Calculated properties

Q: What does DFT-r2SCAN give for the P6₃mc phase of ZnO with 1.39% of its zinc atoms replaced by manganese (5.9×10²⁰ cm⁻³) (periodic dopants in charge state q = 0, undoped lattice parameters from r2SCAN) (remark: not checked against measurements)?
A: The average relative change in lattice parameter for an unconstrained cell is 0.051 %, the c-axis strain εc for an unconstrained cell is 0.050 %, the relative linear expansion perpendicular to c expected on cell optimization is 0.052 %, the lattice strain Δa/a0 normalised by the number of dopant atoms per unit volume is 0.87 Å³ and the calculated energy gap change attributable purely to doping-induced lattice strain is -0.002 eV.

Q: What does r2SCAN+rVV10 on rev-vdW-DF2 geometries give for an ordered monolayer of the phosphonic acid C11H23O3P (R-PO(OH)2 → RPO3H* + ½ H2, R = undec-10-enyl) on bare Ir(111) substrate (remark: not checked against measurements; a thicker slab probably binds a little more strongly; a small difference, which magnifies errors)?
A: The differential reaction energy per molecule from 3.93 to 4.49 molecules/nm² (negative = favorable) is -2.6 eV and the differential reaction energy per molecule from 4.49 to 5.24 molecules/nm² (negative = favorable) is -1.8 eV.

Q: What does HSE06-D3(BJ)//r2SCAN+rVV10 with a ωB97M-V cluster correction give for the etch step (*Si)(*SiH)2Si• + FNO(g) → (*Si)(*SiH)2SiF + NO(g) (the dangling bond taking F from FNO) on (110) surface of silicon with every outermost atom terminated by a single hydrogen atom (1.25 nm² slab model) (remark: r2SCAN+rVV10 missed its lab check on barriers; other bonds change too; semilocal DFT tends to lower or remove radicals' barriers)?
A: The transition-state energy relative to the separated reactants is -0.99 eV.

Task: estimate the PBEsol on r2SCAN geometries result for a lanthanum atom occupying a scandium lattice site in Al1 Sc1 in Pm-3m, #221 (remark: not checked against measurements; may not be converged with the cell's size).
Answer: dissolution energy of La with elemental bulk La and Sc as reference states 0.90 eV

Q: What does DFT-r2SCAN give for a nitrogen atom occupying an oxygen lattice site adjacent to an aluminum atom occupying a zirconium lattice site in baddeleyite (ZrO2) (charge state +3, 3-fold coordinated O site, C1 symmetry)?
A: The minimum N-O bond distance at the defect in the 72-site cell with one k-point is 1.302 Å, the mean Al–O distance over 3 neighbors of the defect Al atom in a 72-site cell with one k-point is 1.842 Å and the net μ_spin is 1 μ_B.

Task: estimate the r2SCAN+rVV10 result for a ferroelectric o-phase (Pca21) Hf0.5Zr0.5O2 (001) layer between two grounded Ti-terminated TiN (111) contacts (8 cation planes thick, ordered alloy, rock-salt TiN strained to fit the film, single domain, polarization counted from cubic fluorite, with Al in place of all the outermost cations and 1/2 O removed for each outermost cation at its top interface, polarized away from the top interface, at the interface that the polarization points toward) (remark: not checked against measurements; the film became distorted at an interface; the film reconstructed here).
Answer: film–electrode spacing, measured from the outermost cations to the first electrode plane 2.64 Å, rumpling of the electrode's first atomic plane 0.19 Å, Bader charge per unit area of the electrode half nearer the interface 5.92 e/nm², mean QTAIM charge of the outermost O atoms in the film -1.41 e and Δz_max of the film's O beyond its outermost cations 1.56 Å

Q: What does r2SCAN+rVV10 on r2SCAN geometries give for cleavage through a sheet of F on N sites in the (100) plane of TiN in Fm-3m (2.79 F per nm² or 1 per 4 primitive cells of the plane, neutral cell, cut between atomic planes 2.12 Å apart, with Ti and N outermost on both sides) (remark: not checked against measurements)?
A: The change in relaxed ideal work of fracture per F atom (energy at the new surface minus that in the bulk, negative if embrittling) is -0.84 eV, the relative change in relaxed W_sep vs. the pure crystal is -10.5 % and the relaxed cleavage energy (sum over both faces) is 3.20 J/m².

Q: What does HSE06 on r2SCAN geometries give for an In atom (bonded to 5 O; 2.68 Å from the defect) at interstitial H (charge +1; as a hydroxyl; nearest metals In at 2.6 Å, In at 2.7 Å, In at 2.8 Å, In at 2.9 Å and In at 2.9 Å) in amorphous In2O3 (a-In2O3) (remark: such values missed their lab check, which had only other elements; a learned potential made the glass)?
A: The C_Q(¹¹⁵In) is -127 MHz.